{"compound": "Cl⁻ formation from gaseous FeCl₂(CO) by electron-induced ion-pair dissociation, leaving FeCl(CO)⁺", "method": "PBE0-D3(BJ)//ωB97X-D3(BJ)", "remark": "not checked against measurements", "minimum energy thermochemically required for the reaction at 0 K [eV]": 8.21}
{"compound": "amorphous indium gallium zinc oxide with an atomic ratio of In:Ga:Zn = 4:1:1", "system": "O atom (bonded to 2 In, 1 Ga and 1 Zn at 1.93 to 2.26 Å), melt-quench model no. 3, without defects", "method": "r2SCAN with semicore states", "remark": "such values missed their lab check; a learned potential made the glass", "C_Q (e²qQ/h) of ¹⁷O [MHz]": 3.04}
{"compound": "amorphous In-Ga-Zn oxide (In:Ga:Zn = 1:4:1)", "system": "Ga atom (bonded to 4 O at 1.80 to 1.94 Å), defect-free, quenched sample 1", "method": "HSE06 on r2SCAN geometries", "remark": "such values missed their lab check; a learned potential made the glass", "C_Q(⁷¹Ga) [MHz]": 18.8}
{"compound": "InP", "system": "Be on the In site, q = -1, n_def = 1 × 10²⁰ cm⁻³, no scattering by free carriers", "method": "HSE06 (partly with r2SCAN force constants) + T-matrix and Boltzmann transport", "remark": "the same calculation in r2SCAN missed its lab check on dopants that give free carriers; the defect's scattering is probably a little low", "relative lowering of the 300 K lattice thermal conductivity [%]": 53, "excess thermal resistivity at room temperature [m K/kW]": 16}
{"compound": "CH₃-functionalized a-SiO₂ with 4.1 Si-CH₃ sites per nm²", "system": "N atom (in a molecule with no bond to the surface; bonded to 2 C) of intact adsorbed imidazole, at a coverage of 0.69/nm²", "method": "HSE06 ΔSCF on r2SCAN+rVV10 geometries", "remark": "not checked against measurements; one small patch, and a learned potential made the glass", "core-level N 1s binding-energy shift (relative to N bonded to 2 C in gaseous imidazole) [eV]": -1.31}
{"compound": "second TS of Si-N bond scission by H₃PO₄ in aqueous solution (Si(OH)₃-N(SiH₃)₂ cluster model of silicon nitride)", "system": "3 further explicit waters, etchant at 1 mol/L, associative path; at this point: Si-N breaks", "method": "B3LYP-D4/C-PCM", "length of the Si–N bond to the leaving group [Å]": 2.338, "magnitude of the unstable-mode frequency [cm⁻¹]": 128}
{"compound": "the aqueous conversion of [Hf(H3SiO4)2(OH)2(H2O)2] (octahedral, singlet, ligand bound by 2 O, protonated at O ×6) to [Hf(H3SiO4)2(OH)2(H2O)3] (pentagonal bipyramidal, singlet, ligand bound by 2 O, protonated at O ×6)", "system": "balanced by liquid water; ligand, in any protonation state: silicate", "method": "r2SCAN-D4/SMD//B3LYP-D4 with no outer waters", "remark": "not checked against measurements", "standard Gibbs energy difference (products − reactants) at 25 °C [kJ mol⁻¹]": 22.0}
{"compound": "amorphous Ta2O5 with 4.7 OH per nm²", "system": "reaction MoCl5 → MoCl4* + Cl* at a full inhibitor layer of ethanol (bound by EtOH + OH* → C2H5O* + H2O; 4.7 per nm²), 1.27 nm² cell, gas at 10 Pa", "method": "transition-state theory on HSE06-D3(BJ)//r2SCAN+rVV10", "remark": "not checked against measurements; an unconfirmed saddle; one patch of a glass that a learned potential made; the slab has a lower form; with estimated vibrations", "log10 k_fwd (k_fwd in s⁻¹, adsorbed reactant) at 400 °C": 10.0}